Calculated properties

Calculations on cubic Ga$_2$IrCr (space group Fm$\bar{3}$m, no. 225) with DFT-r2SCAN yield a Cr 3d partial density of states at the Fermi level per eV per Cr atom of 0.76, an Ir 5d partial density of states at the Fermi level per eV per Ir atom of 0.45, a Ga 4s partial density of states at the Fermi level per eV per Ga atom of 0.063 and a Ga 4p partial density of states at the Fermi level per eV per Ga atom of 0.13. Calculations on cubic NiSr$_2$AsO$_6$ (space group Fm$\bar{3}$m, no. 225) with r2SCAN+U yield a Sr 4d partial density of states at the Fermi level per eV per Sr atom of 0.082, a Ni 3d partial density of states at the Fermi level per eV per Ni atom of 1.04, an As 4s partial density of states at the Fermi level per eV per As atom of 0.00, an As 4p partial density of states at the Fermi level per eV per As atom of 0.007 and an O 2p partial density of states at the Fermi level per eV per O atom of 0.97. With DFT-r2SCAN, we obtain for tetragonal Cu$_2$PdMg$_3$ (space group P4/mmm, no. 123) a Pd 4d partial density of states at the Fermi level per eV per Pd atom of 0.17 and a Cu 3d partial density of states at the Fermi level per eV per Cu atom of 0.062. With DFT-r2SCAN, we obtain for orthorhombic Al$_5$Ga$_4$Zn (space group Pmmm, no. 47) a Zn 3d partial density of states at the Fermi level per eV per Zn atom of 0.015, a Ga 4s partial density of states at the Fermi level per eV per Ga atom of 0.13, a Ga 4p partial density of states at the Fermi level per eV per Ga atom of 0.24 and an Al 3p partial density of states at the Fermi level per eV per Al atom of 0.24. Calculations on Pt2Mo-type MoNi2 (space group Immm) with DFT-r2SCAN yield a Mo 4d partial density of states at the Fermi level per eV per Mo atom of 0.80 and a Ni 3d partial density of states at the Fermi level per eV per Ni atom of 0.53. With DFT-r2SCAN, we obtain for orthorhombic CuRh$_5$Sc$_6$ (space group Immm, no. 71) a Sc 3d partial density of states at the Fermi level per eV per Sc atom of 0.42, a Rh 4d partial density of states at the Fermi level per eV per Rh atom of 0.31 and a Cu 3d partial density of states at the Fermi level per eV per Cu atom of 0.17. With DFT-r2SCAN, we obtain for tetragonal InNbRh$_2$ (space group P4/mmm, no. 123) a Rh 4d partial density of states at the Fermi level per eV per Rh atom of 0.45, a Nb 4d partial density of states at the Fermi level per eV per Nb atom of 1.11, an In 5s partial density of states at the Fermi level per eV per In atom of 0.025 and an In 5p partial density of states at the Fermi level per eV per In atom of 0.12. With DFT-r2SCAN, we obtain for Ho4Ir7Ge6 (space group Im-3m) a Ho 5d partial density of states at the Fermi level per eV per Ho atom of 0.34, an Ir 5d partial density of states at the Fermi level per eV per Ir atom of 0.35, a Ge 4s partial density of states at the Fermi level per eV per Ge atom of 0.008 and a Ge 4p partial density of states at the Fermi level per eV per Ge atom of 0.12. Calculations on orthorhombic ScB$_2$C$_2$ (space group Pbam, no. 55) with DFT-r2SCAN yield a Sc 3d partial density of states at the Fermi level per eV per Sc atom of 0.52, a B 2p partial density of states at the Fermi level per eV per B atom of 0.085 and a C 2p partial density of states at the Fermi level per eV per C atom of 0.089. Calculations on orthorhombic Pd$_4$CoTi$_5$ (space group Pmm2, no. 25) with DFT-r2SCAN yield a Ti 3d partial density of states at the Fermi level per eV per Ti atom of 1.24, a Co 3d partial density of states at the Fermi level per eV per Co atom of 0.38 and a Pd 4d partial density of states at the Fermi level per eV per Pd atom of 0.27. Calculations on orthorhombic CoScAs (space group Pnma, no. 62) with DFT-r2SCAN yield a Sc 3d partial density of states at the Fermi level per eV per Sc atom of 0.20, a Co 3d partial density of states at the Fermi level per eV per Co atom of 0.29, an As 4s partial density of states at the Fermi level per eV per As atom of 0.003 and an As 4p partial density of states at the Fermi level per eV per As atom of 0.052. Calculations on rhombohedral Sc$_3$N$_2$ (space group R$\bar{3}$m, no. 166) with DFT-r2SCAN yield a Sc 3d partial density of states at the Fermi level per eV per Sc atom of 0.78 and a N 2p partial density of states at the Fermi level per eV per N atom of 0.037.